According to r2SCAN meta-GGA, InB4Sb5 (space group Cm) has an average distance from the B site to its 4 nearest neighbors of 2.319 angstrom.

At the DFT (PBE) level, BAl7N8 (space group Pm) shows an average distance from the B site to its 4 nearest neighbors of 1.714 angstrom.

According to DFT (PBE), In2GaBN4 (space group Cm) has an average distance from the B site to its 4 nearest neighbors of 1.732 angstrom.

At the DFT (PBEsol) level, In2GaB3N6 (space group Cm) shows an average distance from the B site to its 4 nearest neighbors of 1.672 angstrom.

At the DFT (PBEsol) level, B4PAsSb2 (space group Cm) shows an average distance from the B site to its 4 nearest neighbors of 2.144 angstrom.

According to DFT (PBEsol), In2B3As2Sb3 (space group Cm) has an average distance from the B site to its 4 nearest neighbors of 2.158 angstrom.

At the DFT (PBE) level, In2BAlN4 (space group Cm) shows an average distance from the B site to its 4 nearest neighbors of 1.750 angstrom.

At the DFT (PBEsol) level, BAlAsSb (space group Pm) shows an average distance from the B site to its 4 nearest neighbors of 2.251 angstrom.